crystal, space group, system, functional, ⁶⁹Ga nuclear quadrupole coupling eQV_zz/h [MHz], quadrupolar asymmetry parameter ηQ, spin density integrated over the atom's Voronoi cell [electrons], net p-electron spin within the atom's projector augmented-wave sphere [electrons]
wurtzite GaN, P63mc, "As on N's site next to Li on Ga's site, charge -1, spin 1/2, about C3v symmetry, nucleus: Ga with 4 N at 1.96 to 1.97 Å, 3.49 Å from the atom with the most spin", HSE06, 5.54, 0.00, 0.004, -0.002